Calculated properties

PdPt7Si4 in I-42m | MACE-MPA-0 (machine-learned potential) | volume 15.6 Å^3/atom